Calculated properties

compound & symmetry & method & theoretical band gap [eV] \\
\hline
ordered Hf$_{0.5}$Zr$_{0.5}$O & P$\bar{6}$, No. 174 & HSE06 & 0.00 \\